DFT results

bare Cu(111) versus amorphous HfO2 with 6.7 OH per nm², initial uptake of MoO2Cl2 after the inhibitor butylphosphonic acid (100 Pa; a layer with a one-molecule gap in each cell wherever it stays), precursor at 10 Pa
functional: transition-state theory on optB88-vdW//r²SCAN+rVV10 (no better than guessing on published processes)
remark: r2SCAN+rVV10 missed its lab check on sticking probabilities; first steps on ideal surfaces, not a film's selectivity; one patch of a glass that a learned potential made; the limits are for a further step that takes 1 s or no time; this approach missed its lab check on selectivity; uptake on Cu(111) is rough; uptake on HfO2 is rough
lower estimate of log10 of the relative uptake rate, Cu(111) vs. HfO2, at T = 250 °C: -9.4
lower estimate of log10 of the relative uptake rate, Cu(111) vs. HfO2, at T = 400 °C: -10.7
lower estimate of log10 of the relative uptake rate, Cu(111) vs. HfO2, at T = 550 °C: -11.2
upper limit of log10 of the uptake rate on Cu(111) over that on HfO2 at 250 °C: -2.7
upper limit of log10 of the uptake rate on Cu(111) over that on HfO2 at 400 °C: -1.9
upper limit of log10 of the uptake rate on Cu(111) over that on HfO2 at 550 °C: -1.5